Simulation summary

At the WC level, Ga4AlBN2As4 (Cm) (remark: doubtful: it includes the strain energy of another functional's geometry) shows a mixing enthalpy with respect to P3m1 Ga2AlNAs2 and P3m1 Ga2BNAs2 of 14.83 meV atom⁻¹.